With r2SCAN+D3(BJ), we obtain for As replacing Se (next to 3 Hf) in Hf2ZrS4Se2 [P3m1] (1 in 8) a computed ε(lowest unoccupied) − ε(highest occupied) of 0.000 eV. With HSE06+D3(BJ), we obtain for a neutral Sn vacancy defect (site 2 of 2) in Zr2TiSn2Se10 [P3m1] (45-atom cell) a computed ε(lowest unoccupied) − ε(highest occupied) of 0.040 eV. Calculations on Pb substituting for Ga (site 2 of 5) in Ga5As4Sb [Cm] (1 in 15) with PBEsol yield a computed ε(lowest unoccupied) − ε(highest occupied) of 0.000 eV. With PBEsol, we obtain for a neutral Tl vacancy defect in NiTl2OsO6 [Fm-3m] (40-atom cell) (remark: not the ground state; doubtful: the moment doesn't fit the electron count, so bands are partly filled on this k-mesh) a computed ε(lowest unoccupied) − ε(highest occupied) of 0.000 eV. Calculations on Pb replacing Cu in stannite-type Cu2HgSnSe4 (1 in 8) with HSE06 yield a computed ε(lowest unoccupied) − ε(highest occupied) of 0.000 eV. With HSE06, we obtain for a neutral S vacancy defect (site 1 of 3) in Zn4S3Te [R3m] (32-atom cell) a computed ε(lowest unoccupied) − ε(highest occupied) of 0.615 eV. With PBEsol+SOC, we obtain for Ba substituting for Cs in Cs2AgCuBr6 [I4/mmm] (25% Ba) a computed ε(lowest unoccupied) − ε(highest occupied) of 0.000 eV. Calculations on a neutral Se interstitial in ZrSn3S7Se [P1] (24-atom cell) with r2SCAN+D3(BJ) yield a computed ε(lowest unoccupied) − ε(highest occupied) of 0.163 eV. With r2SCANh, we obtain for N substituting for O (next to 3 Lu) in Y2LuScO6 [P-6m2] (1 in 18) a computed ε(lowest unoccupied) − ε(highest occupied) of 2.418 eV, a net spin magnetisation per cell of 1 μB and a largest on-site spin moment of 0.674 μB. With PBEsol, we obtain for Mo replacing Nb in NbV2Al [Fm-3m] (1 in 8) a computed ε(lowest unoccupied) − ε(highest occupied) of 0.000 eV. With r2SCAN, we obtain for Si replacing As in InAsS [P21/m] (1 in 8) a computed ε(lowest unoccupied) − ε(highest occupied) of 0.000 eV. With optB88-vdW, we obtain for wurtzite InSb [P63mc] a computed ε(lowest unoccupied) − ε(highest occupied) of 0.000 eV. Calculations on Li replacing vanadium (site 1 of 3) in pentavanadium octasulfide (V5S8) [C2/m] (1 in 10) with r2SCAN yield a computed ε(lowest unoccupied) − ε(highest occupied) of 0.016 eV. With HSE06, we obtain for a neutral Sb vacancy defect (5-fold site) in a sheet of BiSb2GaSe6 (20-atom cell) a computed ε(lowest unoccupied) − ε(highest occupied) of 0.822 eV, a net spin magnetisation per cell of 1 μB and a largest on-site spin moment of 0.317 μB. With PBEsol, we obtain for In4P3Sb [R3m] a computed ε(lowest unoccupied) − ε(highest occupied) of 0.000 eV. Calculations on N replacing O in CdPbO3 [R-3] (1 in 18) with optB88-vdW yield a computed ε(lowest unoccupied) − ε(highest occupied) of 0.000 eV. Calculations on a neutral Nb vacancy defect in NbCoTe2 [P3m1] (36-atom cell) with PBEsol (remark: doubtful: the moment doesn't fit the electron count, so bands are partly filled on this k-mesh) yield a computed ε(lowest unoccupied) − ε(highest occupied) of 0.000 eV. With HSE12s, we obtain for rock-salt SnSe [Fm-3m] a computed ε(lowest unoccupied) − ε(highest occupied) of 0.021 eV. Calculations on V substituting for Mn in Mn3Al9Si [P63/mmc] (1 in 6) with r2SCAN (remark: doubtful: the moment doesn't fit the electron count, so bands are partly filled on this k-mesh) yield a computed ε(lowest unoccupied) − ε(highest occupied) of 0.000 eV. Calculations on Cl replacing O (1-fold site) in BaSrS2O8 [P-3m1] (1 in 24) with DD-r2SCANH yield a computed ε(lowest unoccupied) − ε(highest occupied) of 5.126 eV, a net spin magnetisation per cell of 1 μB and a largest on-site spin moment of 0.237 μB. Calculations on In substituting for Cd in CdHg3STe3 [Amm2] (1 in 4) with LDA yield a computed ε(lowest unoccupied) − ε(highest occupied) of 0.000 eV. With LDA, we obtain for Bi replacing Sb (next to 1 Al and 3 In) in In5AlAs4Sb2 [P1] (1 in 4) a computed ε(lowest unoccupied) − ε(highest occupied) of 0.000 eV. Calculations on In replacing vanadium in SrVSi2O7 [P21/m] (1 in 4) with HSE06 yield a computed ε(lowest unoccupied) − ε(highest occupied) of 0.442 eV, a net spin magnetisation per cell of 2 μB and a largest on-site spin moment of 1.025 μB. With PBEsol, we obtain for neutral antisite P on the Ge sublattice in magnesium germanium diphosphide (MgGeP2) [P-4m2] (32-atom cell) a computed ε(lowest unoccupied) − ε(highest occupied) of 0.000 eV. With HSE06, we obtain for a neutral La vacancy defect in LaPd6In [P4/mmm] (32-atom cell) a computed ε(lowest unoccupied) − ε(highest occupied) of 0.000 eV. Calculations on Si replacing Ga (site 1 of 4) in In4Ga4PSb7 [Pm] (1 in 8) with HSE06 yield a computed ε(lowest unoccupied) − ε(highest occupied) of 0.000 eV. Calculations on S substituting for O in Rb2IrO2F4 [C2/m] (1 in 8) with r2SCAN0 yield a computed ε(lowest unoccupied) − ε(highest occupied) of 2.961 eV, a net spin magnetisation per cell of 4 μB and a largest on-site spin moment of 0.752 μB. With TM, we obtain for S replacing N (site 2 of 2) in Ti4AlN3 [P63/mmc] (16.7% S) a computed ε(lowest unoccupied) − ε(highest occupied) of 0.000 eV. With LDA, we obtain for neutral H in an interstitial position in MgCd2Se2Te [P3m1] (24-atom cell) a computed ε(lowest unoccupied) − ε(highest occupied) of 0.000 eV. With r2SCAN, we obtain for LuGaB2O5N [P1] (close pair) a computed ε(lowest unoccupied) − ε(highest occupied) of 1.435 eV. Calculations on a neutral In vacancy defect in InGaP2 [P3m1] (36-atom cell) with r2SCAN yield a computed ε(lowest unoccupied) − ε(highest occupied) of 0.000 eV. Calculations on P replacing S in Hg3SSeTe [Imm2] (1 in 5) with r2SCAN0 yield a computed ε(lowest unoccupied) − ε(highest occupied) of 0.000 eV.